Computed values

- monoclinic HfO₂, (Y_Hf–F_O) defect complex, charge +1, spin 1/2, on the O site with 3 Hf at a mean 2.08 Å, about C1 symmetry, nucleus: Hf with 7 O at 2.06 to 2.18 Å, 2.13 Å from the atom with the most spin: DFT-HSE06 net spin on the atom (in its Voronoi cell) -0.019 electrons, net s spin on the atom (in its PAW sphere) -0.001 electrons, net p spin on the atom (in its PAW sphere) -0.001 electrons, net d spin on the atom (in its PAW sphere) -0.019 electrons
- hydroxylated hexagonal La2O3(0001), with 10.0 OH per nm², Al atom (in C3H7AlO; bonded to O, and to 3 O of the surface) of the adsorbed product of the step O-H* + O-AlMe(OiPr)* → (O)2Al(OiPr)* + CH4 (earlier: AlMe2(OiPr) monomer binds at O-H and loses Me as CH4), coverage 0.83 per nm²: r2SCAN on r2SCAN+rVV10 geometries (remark: one of several forms of this termination; the surface is metastable, as it has a lower form; the product may have lower forms; a little less sure, as it converged slowly) Bader charge of Al (with the core hole, counting its charge) 2.90 e, adsorbate's gain of Bader electrons with the core hole (which overstates the charge transfer) 0.41
- bare Pd(111) surface, ordered monolayer of the carboxylic acid C11H5F17O2 (R-COOH → RCOO* + ½ H2, R = 1H,1H,2H,2H-perfluorodecyl): BEEF-vdW on rev-vdW-DF2 geometries (remark: this kind of calculation missed its lab check; r2SCAN+rVV10's magnetism here may be an artefact; at one density or more, without spin, though the layer may be magnetic) packing density with the lowest energy per molecule (out of 2.54, 3.05 and 3.81) 3.05 molecules/nm²
- GaN(101̄0) whose top Ga and N atoms carry one NH₂ and one H respectively, after adsorbing 1.0 HCl per nm², lateral cell area of 0.99 nm²: HSE06//r2SCAN+rVV10 highest occupied level of the slab's upper half (relative to vacuum) -6.62 eV, lowest unoccupied level of the slab's upper half (relative to vacuum) -2.95 eV
- bare cubic TaN(100), distorted, Cl atom (in Cl4MoO; bonded to Mo, and to Ta of the surface; one of 3 alike) of reacted MoOCl4 (split into Cl4Mo (on N and Ta) and O (on Ta)), coverage 0.65 per nm²: RPBE ΔSCF on r2SCAN+rVV10 geometries (remark: not checked against measurements; the thin slab distorts; the surface is metastable, as it has a lower form; the slab is probably too thin, so it may be 0.4 eV off; other products may be lower) core-level Cl 2p3/2 binding-energy shift (relative to Cl bonded to Mo in gaseous MoOCl4, after adding the adsorbate-free surface's work function) -3.29 eV
- c-Si, (Te_Si–Bi_Si) defect complex, charge 0, spin 1/2, about C3v symmetry, nucleus: Te with 3 Si at 2.57 to 2.58 Å and 1 Bi at 3.21 Å, part of the defect, 2.57 Å from the atom with the most spin: r2SCAN on HSE06 geometries (remark: probably depends on the cell's size) net spin on the atom (in its Voronoi cell) 0.025 electrons
- IrF₆* → IrF₅* + F* elementary reaction on Si-terminated IrSi ((011) facet, axes b < a < c) with an Cl precoverage of 7.6 per nm², simulation cell of 1.57 nm² in the surface plane: r2SCAN+rVV10//rev-vdW-DF2 (remark: the same calculation in rev-vdW-DF2 missed its lab check on clean surfaces' barriers; the barrier may be too high, as the path starts above the reactants' lowest state; the layer rearranges into a higher form than its reference, and a lower one may exist; the saddle is mainly another motion than the bond's breaking) activation barrier from the adsorbed reactant 0.30 eV
- aqueous [Ti(C₄H₄O₆)(H₂O)₄]⁺ ion, octahedral, doublet, ligand bound by 1 alcohol O and 1 carboxyl O, protonated at alcohol O and carboxyl O; ligand, in any protonation state: L-tartrate: B3LYP-D4/C-PCM with no outer waters bond length from Ti to the ligand's alcohol O 1.864 Å, bond length from Ti to the ligand's carboxyl O 2.075 Å, shortest bond length from Ti to water 2.101 Å, longest bond length from Ti to water 2.147 Å
- Ru(0001) covered by a quarter monolayer of hcp-hollow O in a (2×2) structure, band of the skeletal bend at CH bonded to two C and Ru (mixed with the antisymmetric Ru-C stretch of CH bonded to two C and Ru; 4 modes per cell) at the reacting site after the step RuCp2 → Ru(C5H5)* + C5H5*, lateral cell size 1.0 nm²: r2SCAN+rVV10 (remark: such values missed their lab check in r2SCAN+rVV10; the product may have lower forms) harmonic wavenumber of the band's lowest mode 578 cm-1, harmonic wavenumber of the band's highest mode 615 cm-1
- a-Ga-Zn-O (cation ratio Ga:Zn = 1:2), Zn atom (bonded to 4 O; 3.88 Å from the defect) at an O vacancy (charge +2; the missing O was bonded to 1 Ga and 2 Zn; nearest metals Zn at 1.7 Å, Ga at 2.6 Å, Zn at 3.1 Å, Zn at 3.2 Å and Ga at 3.3 Å): LAK on r2SCAN geometries (remark: such values missed their lab check; a learned potential made the glass) quadrupole coupling C_Q of ⁶⁷Zn 18.8 MHz
- layered hexagonal (held flat) Zn0.67Mg0.33O with Al on 12.5% of the cation sites and compensating vacancies on 6.25% of the cation sites, stress-free, one quasi-random Zn23Mg16Al6O48 cell: HSE06 on r2SCAN+rVV10 geometries (remark: this method missed its lab check) calculated band gap (counting any defect levels) 3.36 eV
- amorphous-phase Hf₂Si₂O₅N₂, reaction Hf-O + H2 → Hf-H + H-O of one molecule with one Hf-O bond, attack on the Hf of an HfO6 unit at one 2.21 Å bond chosen for a low saddle point, leaving O shared by 3 Hf at 99° and 137° to that bond: PBE0-D3(BJ) on r2SCAN+rVV10 geometries (remark: barely checked against measurements; a learned potential made the glass; other bonds change too; probably about 0.2 eV too low, to judge by coupled cluster on molecules; the search is unsure in glasses with a metal; the attacked bond doesn't fully break; a higher saddle may lie on the way) transition-state energy (relative to the free gas and the empty glass) 0.68 eV, activation barrier (from the molecule's lowest state beside the bond) 0.93 eV
- CHCNH2 adsorbed on Al/Cu-terminated η2-CuAl(001) (axes b < c < a): rev-vdW-DF2 zero-point energy change on adsorption 0.09 eV, net Bader charge on the adsorbate -1.48 e, work function change on adsorption (one adsorbate per 1.23 nm²) -0.58 eV, highest harmonic wavenumber of the adsorbate 3516 cm-1
- reaction [WO₄]²⁻ + C₆H₆O₃ ⇌ [WO₃(C₆H₅O₃)(OH)]²⁻ in aqueous solution, ligand, in any protonation state: maltolate: DLPNO-CCSD(T)/CBS//B3LYP-D4 plus ωB97M-V/SMD solvation with no outer waters (remark: not checked against measurements, and ωB97M-V/SMD's mean absolute error on binding constants is 9.3 log units) log10 of the equilibrium constant at 25 °C -1.8
- gaseous SiF(OH), name: fluoro(hydroxo)silicon: G0W0@ωB97X-D3(BJ)//ωB97X-D3(BJ) (remark: not checked against measurements) binding energy of occupied level 7 (counted from the highest, with levels of like energy grouped) 32.1 eV, binding energy of occupied level 8 (counted from the highest, with levels of like energy grouped) 37.1 eV
- amorphous SiO₂ with one OH group per six Si atoms (Si₃₆O₇₅H₆ model), reaction Si-OH + HBr → Si-Br + H2O of one molecule with one Si-OH bond, for a single site chosen for its low-energy transition state, bond length 1.61 Å, the Si under attack bound to 4 O and the departing O to 1 H and 1 Si at 125° to that bond: r2SCAN+rVV10 (remark: the glass is a bond-switching model) calculated gap of the cell at Γ (before the molecule comes) 6.21 eV, calculated gap of the cell at Γ (with the molecule beside it, before it reacts) 5.05 eV, calculated gap of the cell at Γ (in the product) 5.67 eV
- a-Ga-Zn-O (cation ratio Ga:Zn = 5:1), Ga atom (bonded to 4 O; 2.03 Å from the defect) at an O vacancy (charge +2; the missing O was bonded to 3 Ga; nearest metals Ga at 2.0 Å, Ga at 2.2 Å, Ga at 2.2 Å, Ga at 3.1 Å and Ga at 3.6 Å): DFT-r2SCAN (remark: not checked against measurements; a learned potential made the glass; without the cell's charged background, about 0.2 eV higher per unit of positive charge; with the core hole its sign may differ) initial-state Ga 1s binding-energy shift (relative to its element's mean in the defect-free film) 0.20 eV, initial-state Ga 1s binding-energy shift (relative to the same atom without the defect) 0.48 eV
- an O vacancy with added H near the interface of amorphous Al2O3 on amorphous SiO2, 1.2 Å into the amorphous Al2O3 from interface 2: DFT-r2SCAN (remark: one site in one model; a metastable level in HSE06; the same calculation in HSE06 missed its lab check) transition level above valence band of amorphous Al2O3 (+1/0) 4.18 eV, transition level above valence band of amorphous Al2O3 (0/-1) 2.52 eV
- surface reaction CH₂CH(CH)O* + O* ⟶ CHCH(CH)O* + OH* on the Rh(100) slab: rev-vdW-DF2 (remark: not checked against measurements) reaction energy (each species adsorbed separately) 0.06 eV
- MoF₆* → MoF₅* + F* on Mo(110) precovered with 10.7 F/nm², simulation cell of 1.12 nm² in the surface plane: harmonic transition-state theory on optB88-vdW//rev-vdW-DF2 (remark: the same calculation in rev-vdW-DF2 missed its lab check on clean surfaces' barriers; the layer rearranges into a higher form than its reference, and a lower one may exist; an adsorbed state may be short-lived; it may split as it lands; the layer has a lower arrangement that the search missed; DFT didn't follow the whole path) log10 of the backward rate constant in s⁻¹ (300 °C, per site at unit coverages) 2.4
- breaking of the Zn-S bond in a cluster model of ZnS, Zn(OH)(H₂O)₂-SH, on reaction with HBr in the aqueous phase, extra explicit H2O: 3, etchant: 1 mol/L, preassociated, pathway: direct, no adduct: LC-ωPBE-D3(BJ)/SMD//B3LYP-D4 (remark: this method missed its lab check; the change with temperature is unreliable; the metal has fewer neighbors than in many solids, so may react far more easily than its film; the metal may hold too few waters; ωB97M-V's barriers on metals are below measured ones) log10 of the Eyring rate per bond in s⁻¹ (80 °C, 1 mol/L of preassociated etchant) 2.9
- w-AlN, (S_N–S_N) defect complex, charge -1, spin 1/2, about Cs symmetry, nucleus: Al with 3 N at 1.89 to 1.90 Å and 1 S at 2.25 Å, with the most spin: r2SCAN on HSE06 geometries (remark: the isotropic part lacks core polarization) isotropic ²⁷Al hyperfine coupling a 289 MHz, axial ²⁷Al hyperfine coupling b (A∥ = a + 2b) 30.6 MHz
- fully strained Al₀.₂₅Ga₀.₇₅N on (0001) GaN, Al atom (bonded to 4 N at 1.84 to 2.21 Å; 2.7 Å from the defect's centre; 0.8 Å into the Al0.25Ga0.75N from the interface at the Ga face (0001) of GaN) at an N vacancy (charge +3; 3.5 Å into the Al0.25Ga0.75N from the interface at the Ga face (0001) of GaN) in a stack: PBEsol ΔSCF on HSE06 geometries (remark: atoms' shifts narrowly missed their lab check; one small model of the interface; the alloy is an ordered stand-in; the frozen core made Al's shifts 12% off in test molecules) core-level Al 2p binding-energy shift (relative to the mean line inside the Al0.25Ga0.75N without the defect) 1.46 eV, initial-state part of the Al 2p shift (relative to the mean line inside the Al0.25Ga0.75N without the defect) 1.50 eV, final-state (screening) part of the Al 2p shift (relative to the mean line inside the Al0.25Ga0.75N without the defect) -0.04 eV
- amorphous mixed oxide of indium, gallium and zinc in the atomic proportions 2:3:1, O atom (bonded to 2 In and 1 Ga; 2.74 Å from the defect) at an O vacancy (charge +2; the missing O was bonded to 2 In and 2 Ga; nearest metals Ga at 2.2 Å, In at 2.4 Å, In at 2.5 Å, Ga at 3.0 Å and Ga at 3.3 Å): DFT-r2SCAN (remark: such values missed their lab check; a learned potential made the glass) quadrupole coupling C_Q of ¹⁷O 4.79 MHz, field-gradient asymmetry η 0.83